Simulation summary

Formula	Symmetry	System	Method	Result	experiment
orthorhombic TiCuCsSe3	Cmcm, no. 63	-	r²SCAN+rVV10	density 5.38 g/cm³; energy above competing phases 32 meV/atom; cohesive energy 4.14 eV/atom; states at Fermi level 0.12 per eV per atom	-
MgZnS2	Pna21	-	PBE	density 2.95 g/cm³; energy above competing phases 12 meV/atom; cohesive energy 3.30 eV/atom	-
monoclinic Cu2Te	P2_1/c, no. 14	-	r2SCAN	density 7.13 g/cm³; cohesive energy 3.42 eV/atom; states at Fermi level 0.101 per eV per atom	Cu2Te (hexagonal, P6/mmm): density 7.27 g/cm³; Cu2Te (phase not stated): cohesive energy 3.18 eV per atom (heats of formation)
hexagonal AlP	P6_3, no. 173	non-spin-polarized	r2SCAN	density 2.03 g/cm³; cohesive energy 4.12 eV/atom	AlP (zincblende, F-43m): density 2.424 g/cm³ (calculated from unit cell), cohesive energy 4.21 eV per atom
zinc-blende MnSe	F-43m, no. 216	-	PBE	density 4.55 g/cm³; energy above competing phases -50 meV/atom; cohesive energy 3.70 eV/atom	MnSe (Fm-3m): density 5.55 g/cm³ (288 K), cohesive energy 680 kJ/mol (heats of formation)
rhombohedral Al2MnNiO6	R3, no. 146	-	r²SCAN+U	density 4.89 g/cm³; energy above competing phases 28 meV/atom	-
hexagonal CuCaAs	P6_3/mmc, no. 194	-	r²SCAN+rVV10	density 5.02 g/cm³; energy above competing phases 21 meV/atom; cohesive energy 4.06 eV/atom; states at Fermi level 0.12 per eV per atom	-
rhombohedral SnZnF6	R-3, no. 148	-	PBE	density 4.20 g/cm³; energy above competing phases -80 meV/atom; cohesive energy 3.82 eV/atom	-
rhombohedral Ba2NH	R-3m, no. 166	-	r2SCAN	density 5.01 g/cm³; energy above competing phases 13 meV/atom; cohesive energy 3.47 eV/atom	-
cubic AgRb	Pm-3m, no. 221	-	r²SCAN+rVV10	density 4.44 g/cm³; energy above competing phases 201 meV/atom; cohesive energy 1.80 eV/atom; states at Fermi level 0.11 per eV per atom	-
cubic LuAgCs2Cl6	Fm-3m, no. 225	-	r2SCAN	density 4.21 g/cm³; energy above competing phases -17 meV/atom; cohesive energy 3.79 eV/atom	-
triclinic Lu4B2O9	P1, no. 1	-	PBE	density 7.76 g/cm³; energy above competing phases 39 meV/atom; cohesive energy 6.99 eV/atom	-